Calculated properties

Task: estimate the r2SCAN+rVV10 result for La9BaAs8SeS (Pmmm, orthorhombic) (temperature: 1300, phases: crystal).
Answer: AIMD crystal volume at 1300 K 30.81 Å³/atom